Relaxed structures from a DFT study of CoCp2 adsorbed on fluorinated β-Ga2O3(010), with 2.9 terminal F and 8.7 bridging F per nm²

They can include metastable forms and reference structures, such as a clean host or a free molecule. Learned potentials proposed many of the starting structures, and made any amorphous part.

A slab (C10CoF32Ga48H10O56, net moment 1 μB), relaxed in r2SCAN+rVV10 with the first 48 atoms held:
157
Lattice="11.595 0 0 -2.9132 11.8541 0 0 0 31" pbc="T T F"
F 0.421 1.846 5.002
F 6.207 1.847 5.006
F 2.45 10.017 5.001
F 8.243 10.016 5
F 1.438 5.93 5.186
F 7.235 5.929 5.186
F 4.337 5.929 5.371
F 10.134 5.93 5.371
Ga 0.072 5.023 6.224
Ga 5.868 5.022 6.224
Ga 2.802 6.839 6.224
Ga 8.6 6.838 6.224
F 1.545 0.019 6.572
F 7.342 0.02 6.572
Ga 1.179 1.976 6.566
Ga 6.975 1.976 6.567
O 1.456 3.825 6.609
F 4.438 3.794 6.647
O 7.253 3.825 6.608
F 10.237 3.793 6.646
O 1.418 8.035 6.608
O 7.216 8.034 6.609
F -1.565 8.067 6.646
F 4.232 8.066 6.645
Ga 1.692 9.885 6.566
Ga 7.489 9.884 6.566
F 1.327 11.842 6.574
F 7.125 11.844 6.573
O 0.003 5.939 7.832
O 2.871 5.923 7.832
O 5.801 5.938 7.832
O 8.669 5.922 7.832
O 2.711 2.022 7.922
O 8.508 2.022 7.923
Ga 2.882 4.02 7.894
Ga 8.68 4.019 7.893
Ga -0.009 7.841 7.893
Ga 5.79 7.84 7.894
O 0.161 9.838 7.921
O 5.959 9.839 7.92
Ga 4.268 1.071 8.055
Ga 10.066 1.071 8.054
O 0.104 1.823 8.086
O 5.9 1.823 8.087
O 2.77 10.037 8.085
O 8.567 10.038 8.085
Ga -1.396 10.79 8.053
Ga 4.402 10.79 8.053
Ga -0.035 4.847 9.321
Ga 5.763 4.844 9.313
Ga 2.918 7.012 9.321
Ga 8.702 7.019 9.31
O 4.156 3.969 9.373
O 9.953 3.973 9.383
O -1.282 7.891 9.374
O 4.515 7.905 9.376
O 1.534 3.844 9.469
O 7.338 3.851 9.469
O 1.337 8.001 9.466
O 7.138 8.028 9.468
O 4.27 0.054 9.585
O 10.065 0.084 9.62
Ga 1.329 1.85 9.569
Ga 7.147 1.86 9.558
Ga 1.532 9.998 9.558
Ga 7.328 10.026 9.57
O -1.383 11.795 9.586
O 4.401 11.802 9.58
O 5.855 5.893 10.836
Ga 2.974 4.067 10.885
Ga 8.784 4.081 10.902
O 0.059 5.851 10.875
O 2.811 5.984 10.857
O 8.614 6 10.851
Ga -0.097 7.768 10.879
Ga 5.694 7.81 10.894
O 2.79 2.082 10.981
O 8.593 2.085 10.986
O 0.095 9.762 10.982
O 5.884 9.796 10.987
Ga 4.362 1.082 11.121
O 0.168 1.954 11.09
O 5.965 1.97 11.071
O 2.71 9.869 11.073
O 8.49 9.933 11.094
Ga -1.476 10.771 11.126
Ga 4.303 10.771 11.112
Ga 10.158 1.067 11.217
Ga 8.621 7.059 12.348
O 4.218 4.123 12.36
O 9.979 4.135 12.438
Ga 0.042 4.825 12.403
Ga 5.841 4.88 12.354
Ga 2.828 6.973 12.398
O 4.455 7.73 12.39
O -1.318 7.751 12.358
Ga 7.249 1.9 12.537
O 1.624 3.917 12.526
O 7.392 3.938 12.491
O 1.276 7.925 12.538
O 7.048 7.967 12.499
Ga 1.438 9.936 12.549
O 7.236 0 12.596
Ga 1.444 1.888 12.572
Ga 7.241 10.002 12.606
O -1.397 11.841 12.614
O 1.434 11.836 12.602
O 10.142 0.046 12.774
F -0.038 2.143 13.778
O 2.89 2.104 13.84
O 8.627 2.119 13.815
F 5.687 2.158 13.801
F 8.807 9.641 13.758
F 2.984 9.702 13.829
O 5.794 9.745 13.84
Ga 3.144 3.943 13.869
Ga 8.793 3.984 13.896
F 0.079 5.903 13.902
F 2.798 5.913 13.904
F 5.897 5.925 13.858
F 8.611 6.037 13.853
Ga -0.238 7.88 13.867
Ga 5.575 7.903 13.871
O 0.038 9.722 13.86
Ga 4.271 0.899 14.207
Ga -1.329 10.92 14.227
Ga 4.399 10.948 14.202
Ga 10.045 1.006 14.442
F 5.762 0.018 15.076
F -2.683 11.706 15.146
F 0.09 11.835 15.27
F 5.583 11.823 15.309
F 3.873 4.097 15.467
F -0.868 7.711 15.503
F 5.077 7.694 15.544
H 6.663 3.026 15.927
C 8.641 4.163 15.937
F 10.279 1.712 16.059
H 9.327 3.336 16.165
C 7.187 3.939 16.168
C 6.589 5.153 16.572
C 8.872 5.482 16.551
H 9.835 5.961 16.642
H 5.53 5.324 16.686
C 7.631 6.098 16.814
H 7.487 7.106 17.171
Co 7.888 4.428 17.982
H 9.423 2.198 18.684
H 6.746 2.052 18.883
C 8.777 2.946 19.12
C 7.358 2.881 19.202
C 9.165 4.238 19.564
H 10.171 4.628 19.577
C 6.877 4.103 19.784
H 5.842 4.353 19.959
C 7.987 4.941 20
H 7.962 5.951 20.378

A slab (C10CoF32Ga48H10O56, net moment 1 μB), relaxed in r2SCAN+rVV10 with the first 48 atoms held:
157
Lattice="11.595 0 0 -2.9132 11.8541 0 0 0 31" pbc="T T F"
F 0.421 1.846 5.002
F 6.207 1.847 5.006
F 2.45 10.017 5.001
F 8.243 10.016 5
F 1.438 5.93 5.186
F 7.235 5.929 5.186
F 4.337 5.929 5.371
F 10.134 5.93 5.371
Ga 0.072 5.023 6.224
Ga 5.868 5.022 6.224
Ga 2.802 6.839 6.224
Ga 8.6 6.838 6.224
F 1.545 0.019 6.572
F 7.342 0.02 6.572
Ga 1.179 1.976 6.566
Ga 6.975 1.976 6.567
O 1.456 3.825 6.609
F 4.438 3.794 6.647
O 7.253 3.825 6.608
F 10.237 3.793 6.646
O 1.418 8.035 6.608
O 7.216 8.034 6.609
F -1.565 8.067 6.646
F 4.232 8.066 6.645
Ga 1.692 9.885 6.566
Ga 7.489 9.884 6.566
F 1.327 11.842 6.574
F 7.125 11.844 6.573
O 0.003 5.939 7.832
O 2.871 5.923 7.832
O 5.801 5.938 7.832
O 8.669 5.922 7.832
O 2.711 2.022 7.922
O 8.508 2.022 7.923
Ga 2.882 4.02 7.894
Ga 8.68 4.019 7.893
Ga -0.009 7.841 7.893
Ga 5.79 7.84 7.894
O 0.161 9.838 7.921
O 5.959 9.839 7.92
Ga 4.268 1.071 8.055
Ga 10.066 1.071 8.054
O 0.104 1.823 8.086
O 5.9 1.823 8.087
O 2.77 10.037 8.085
O 8.567 10.038 8.085
Ga -1.396 10.79 8.053
Ga 4.402 10.79 8.053
Ga -0.031 4.842 9.31
Ga 5.753 4.849 9.321
Ga 2.908 7.016 9.313
Ga 8.707 7.014 9.32
O 4.157 3.956 9.377
O 9.953 3.97 9.374
O -1.282 7.888 9.383
O 4.515 7.892 9.373
O 1.534 3.833 9.469
O 7.334 3.86 9.467
O 1.333 8.01 9.469
O 7.137 8.018 9.468
O 4.27 0.057 9.582
O 10.054 0.065 9.587
Ga 1.344 1.835 9.57
Ga 7.139 1.862 9.558
Ga 1.525 10 9.558
Ga 7.343 10.011 9.569
O -1.394 11.777 9.62
O 4.401 11.805 9.584
O 2.816 5.969 10.837
Ga 2.977 4.051 10.894
Ga 8.767 4.093 10.879
O 0.057 5.861 10.851
O 5.86 5.877 10.858
O 8.612 6.01 10.875
Ga -0.113 7.78 10.902
Ga 5.697 7.794 10.885
O 2.787 2.065 10.988
O 8.576 2.099 10.982
O 0.078 9.776 10.986
O 5.881 9.778 10.98
Ga 4.368 1.089 11.113
Ga 10.148 1.09 11.126
O 0.181 1.928 11.094
O 5.961 1.992 11.073
O 2.706 9.89 11.071
O 8.504 9.907 11.09
Ga 4.309 10.778 11.12
Ga -1.487 10.793 11.217
Ga 0.049 4.801 12.347
O 4.214 4.133 12.392
O 9.988 4.109 12.357
Ga 5.842 4.887 12.398
Ga 2.83 6.981 12.356
Ga 8.63 7.036 12.402
O -1.308 7.726 12.437
O 4.454 7.737 12.362
Ga 7.232 1.924 12.549
O 1.623 3.894 12.499
O 7.395 3.935 12.538
O 1.279 7.923 12.492
O 7.048 7.944 12.526
Ga 1.422 9.96 12.537
O 4.348 0.007 12.596
O 7.237 0.024 12.602
O 10.068 0.02 12.614
Ga 1.43 1.859 12.606
Ga 7.227 9.973 12.572
O -1.471 11.815 12.774
O 2.878 2.116 13.84
F -0.136 2.22 13.757
F 5.687 2.158 13.83
O 0.043 9.742 13.815
F 2.984 9.701 13.802
F 8.709 9.717 13.778
O 5.781 9.757 13.839
O 8.632 2.138 13.859
Ga 3.093 3.959 13.873
Ga 8.907 3.98 13.866
F 0.059 5.823 13.851
F 2.772 5.939 13.861
F 5.874 5.947 13.904
F 8.593 5.958 13.901
Ga -0.122 7.877 13.895
Ga 5.529 7.917 13.87
Ga 4.271 0.913 14.203
Ga 10 0.941 14.227
Ga 4.399 10.961 14.207
Ga -1.374 10.855 14.442
F 11.354 0.154 15.146
F 2.909 11.842 15.076
F 3.088 0.037 15.309
F 8.581 0.025 15.27
F 9.533 4.147 15.504
F 3.581 4.169 15.549
F 4.812 7.765 15.472
C 0.013 7.696 15.936
H 1.951 8.897 15.96
F -1.61 10.15 16.059
C 1.456 7.963 16.188
H -0.698 8.501 16.162
C -0.185 6.366 16.539
H -1.134 5.856 16.613
C 2.087 6.766 16.59
H 3.149 6.628 16.715
C 1.072 5.787 16.811
H 1.246 4.78 17.161
Co 0.746 7.437 17.989
H -0.928 9.565 18.695
H 1.731 9.876 18.913
C -0.241 8.855 19.131
C 1.17 9.007 19.221
H -1.529 7.085 19.567
C -0.549 7.537 19.563
C 1.723 7.812 19.799
C 0.666 6.907 20.005
H 2.77 7.626 19.979
H 0.751 5.898 20.378

A slab (C10CoF32Ga48H10O56, net moment 1 μB), relaxed in r2SCAN+rVV10 with the first 48 atoms held:
157
Lattice="11.595 0 0 -2.9132 11.8541 0 0 0 31" pbc="T T F"
F 0.421 1.846 5.002
F 6.207 1.847 5.006
F 2.45 10.017 5.001
F 8.243 10.016 5
F 1.438 5.93 5.186
F 7.235 5.929 5.186
F 4.337 5.929 5.371
F 10.134 5.93 5.371
Ga 0.072 5.023 6.224
Ga 5.868 5.022 6.224
Ga 2.802 6.839 6.224
Ga 8.6 6.838 6.224
F 1.545 0.019 6.572
F 7.342 0.02 6.572
Ga 1.179 1.976 6.566
Ga 6.975 1.976 6.567
O 1.456 3.825 6.609
F 4.438 3.794 6.647
O 7.253 3.825 6.608
F 10.237 3.793 6.646
O 1.418 8.035 6.608
O 7.216 8.034 6.609
F -1.565 8.067 6.646
F 4.232 8.066 6.645
Ga 1.692 9.885 6.566
Ga 7.489 9.884 6.566
F 1.327 11.842 6.574
F 7.125 11.844 6.573
O 0.003 5.939 7.832
O 2.871 5.923 7.832
O 5.801 5.938 7.832
O 8.669 5.922 7.832
O 2.711 2.022 7.922
O 8.508 2.022 7.923
Ga 2.882 4.02 7.894
Ga 8.68 4.019 7.893
Ga -0.009 7.841 7.893
Ga 5.79 7.84 7.894
O 0.161 9.838 7.921
O 5.959 9.839 7.92
Ga 4.268 1.071 8.055
Ga 10.066 1.071 8.054
O 0.104 1.823 8.086
O 5.9 1.823 8.087
O 2.77 10.037 8.085
O 8.567 10.038 8.085
Ga -1.396 10.79 8.053
Ga 4.402 10.79 8.053
Ga 5.767 4.848 9.316
Ga -0.029 4.851 9.319
Ga 2.903 7.01 9.319
Ga 8.703 7.012 9.315
O 4.163 3.965 9.38
O 9.963 3.964 9.38
O -1.29 7.896 9.38
O 4.507 7.896 9.38
O 1.541 3.847 9.482
O 7.339 3.847 9.483
O 1.333 8.014 9.481
O 7.13 8.014 9.483
O 4.267 0.06 9.596
O 10.062 0.059 9.595
Ga 1.338 1.857 9.561
Ga 7.134 1.858 9.561
Ga 1.537 10.003 9.561
Ga 7.335 10.002 9.561
O -1.393 11.799 9.595
O 4.406 11.801 9.595
Ga 2.992 4.071 10.887
Ga 8.796 4.071 10.886
O 0.061 5.876 10.868
O 5.861 5.877 10.864
O 2.813 5.985 10.869
O 8.609 5.984 10.864
Ga -0.118 7.79 10.887
Ga 5.673 7.789 10.886
O 2.788 2.085 11.005
O 8.589 2.088 11.01
O 0.086 9.775 11.006
O 5.88 9.772 11.009
Ga 4.363 1.08 11.137
Ga 10.162 1.079 11.135
O 0.17 1.967 11.096
O 5.968 1.97 11.097
O 2.705 9.893 11.096
O 8.502 9.89 11.097
Ga -1.489 10.78 11.136
Ga 4.307 10.782 11.135
O 4.214 4.118 12.393
O 10.016 4.126 12.4
Ga 0.06 4.869 12.396
Ga 5.851 4.855 12.38
Ga 2.814 6.992 12.397
Ga 8.619 7.006 12.379
O -1.34 7.743 12.393
O 4.453 7.734 12.401
O 1.455 0.008 12.642
O 7.258 0.012 12.639
Ga 1.447 1.911 12.567
Ga 7.246 1.911 12.567
O 1.612 3.917 12.557
O 7.409 3.915 12.564
O 1.262 7.943 12.558
O 7.06 7.946 12.564
Ga 1.428 9.95 12.568
Ga 7.224 9.949 12.567
O 7.212 11.848 12.639
O 1.42 11.852 12.642
O 2.864 2.111 13.879
O 8.669 2.109 13.888
F -0.109 2.154 13.853
F 5.695 2.16 13.86
Ga 3.112 3.96 13.885
Ga 8.914 3.956 13.878
F 0.076 5.919 13.913
F 2.798 5.941 13.913
F 5.878 5.91 13.899
F 8.592 5.95 13.897
Ga -0.238 7.9 13.885
Ga 5.556 7.904 13.88
O 0.01 9.749 13.879
F 2.983 9.706 13.853
F 8.774 9.701 13.859
O 5.801 9.752 13.888
Ga 4.256 0.914 14.246
Ga 10.061 0.904 14.244
Ga -1.381 10.947 14.245
Ga 4.409 10.956 14.244
F 5.795 0.008 15.129
F 8.675 11.853 15.129
F 2.894 0.003 15.311
F 8.691 0.003 15.321
F 3.744 4.133 15.525
F -0.87 7.725 15.525
F 9.385 4.162 15.576
F 5.084 7.698 15.576
H 6.387 4.633 15.721
H 8.1 7.198 15.727
C 6.327 4.598 16.796
C 8.153 7.235 16.802
H 4.598 5.939 17.156
H 9.881 5.896 17.174
H 8.089 3.369 17.379
H 6.386 8.46 17.372
C 5.361 5.299 17.569
C 9.115 6.535 17.582
C 7.215 3.925 17.682
C 7.259 7.907 17.681
Co 7.237 5.916 18.036
C 5.649 5.062 18.944
C 6.796 4.212 19.015
C 8.817 6.773 18.955
C 7.669 7.621 19.018
H 5.124 5.488 19.785
H 9.337 6.348 19.799
H 7.287 3.883 19.918
H 7.172 7.95 19.917

A slab (F32Ga48O56), relaxed in r2SCAN+rVV10 with the first 48 atoms held:
136
Lattice="11.595 0 0 -2.9132 11.8541 0 0 0 27" pbc="T T F"
F 0.421 1.846 5.002
F 6.207 1.847 5.006
F 2.45 10.017 5.001
F 8.243 10.016 5
F 1.438 5.93 5.186
F 7.235 5.929 5.186
F 4.337 5.929 5.371
F 10.134 5.93 5.371
Ga 0.072 5.023 6.224
Ga 5.868 5.022 6.224
Ga 2.802 6.839 6.224
Ga 8.6 6.838 6.224
F 1.545 0.019 6.572
F 7.342 0.02 6.572
Ga 1.179 1.976 6.566
Ga 6.975 1.976 6.567
O 1.456 3.825 6.609
F 4.438 3.794 6.647
O 7.253 3.825 6.608
F 10.237 3.793 6.646
O 1.418 8.035 6.608
O 7.216 8.034 6.609
F -1.565 8.067 6.646
F 4.232 8.066 6.645
Ga 1.692 9.885 6.566
Ga 7.489 9.884 6.566
F 1.327 11.842 6.574
F 7.125 11.844 6.573
O 0.003 5.939 7.832
O 2.871 5.923 7.832
O 5.801 5.938 7.832
O 8.669 5.922 7.832
O 2.711 2.022 7.922
O 8.508 2.022 7.923
Ga 2.882 4.02 7.894
Ga 8.68 4.019 7.893
Ga -0.009 7.841 7.893
Ga 5.79 7.84 7.894
O 0.161 9.838 7.921
O 5.959 9.839 7.92
Ga 4.268 1.071 8.055
Ga 10.066 1.071 8.054
O 0.104 1.823 8.086
O 5.9 1.823 8.087
O 2.77 10.037 8.085
O 8.567 10.038 8.085
Ga -1.396 10.79 8.053
Ga 4.402 10.79 8.053
Ga -0.031 4.847 9.329
Ga 5.754 4.844 9.32
Ga 2.912 7.015 9.311
Ga 8.694 7.012 9.315
O 4.155 3.95 9.374
O 9.956 3.973 9.382
O -1.293 7.889 9.357
O 4.513 7.892 9.371
O 1.528 3.83 9.48
O 7.336 3.855 9.468
O 1.334 8.014 9.452
O 7.131 8.015 9.463
O 4.264 0.068 9.59
O 10.052 0.071 9.588
Ga 1.338 1.832 9.58
Ga 7.137 1.866 9.563
Ga 1.526 10.016 9.555
Ga 7.335 10.014 9.562
O -1.388 11.776 9.622
O 4.403 11.812 9.582
O 2.802 5.957 10.824
Ga -0.105 7.787 10.832
Ga 2.974 4.046 10.891
Ga 8.777 4.088 10.895
O 0.055 5.869 10.882
O 5.854 5.867 10.857
O 8.604 5.999 10.861
Ga 5.694 7.788 10.886
O 2.779 2.075 11.012
O 8.584 2.106 10.994
O 0.081 9.775 11.001
O 5.875 9.782 10.967
Ga 4.362 1.091 11.132
Ga 10.146 1.083 11.137
O 0.19 1.903 11.117
O 5.961 1.985 11.08
O 2.712 9.905 11.056
O 8.494 9.913 11.07
Ga 4.316 10.791 11.123
Ga -1.497 10.791 11.219
O 4.443 7.737 12.349
O -1.361 7.752 12.336
O 4.193 4.154 12.381
O 10.005 4.159 12.395
Ga 0.047 4.875 12.432
Ga 5.839 4.876 12.403
Ga 2.85 6.937 12.361
Ga 8.582 7.023 12.385
O 1.299 7.907 12.41
O 7.401 3.932 12.545
O 7.018 7.943 12.494
Ga 1.466 9.963 12.536
O 7.232 0.019 12.614
O 10.066 0.011 12.619
Ga 1.417 1.833 12.641
Ga 7.229 1.919 12.569
O 1.582 3.922 12.573
Ga 7.211 9.966 12.557
O 1.409 11.849 12.611
O -1.451 11.769 12.798
Ga -0.132 7.911 13.678
F 8.708 9.662 13.705
O 2.867 2.113 13.848
F 5.667 2.144 13.804
F -0.141 2.168 13.789
F 2.984 9.693 13.772
O 5.772 9.754 13.827
O 8.642 2.132 13.864
Ga 3.111 3.954 13.893
Ga 8.906 3.975 13.894
F 2.701 5.937 13.881
F 5.884 5.957 13.885
F 8.59 5.976 13.888
Ga 5.503 7.916 13.878
O 0.112 9.662 13.899
F -0.015 6.07 13.988
Ga 4.247 0.899 14.231
Ga 10.002 0.91 14.249
Ga 4.39 10.948 14.225
Ga -1.421 10.804 14.488
F 11.384 0.054 15.118
F 2.881 11.838 15.06
F 8.588 0.015 15.27
F 0.094 11.853 15.278
F 9.685 4.177 15.443
F 4.698 7.764 15.417
F 3.85 4.147 15.457
F -1.589 9.816 15.932
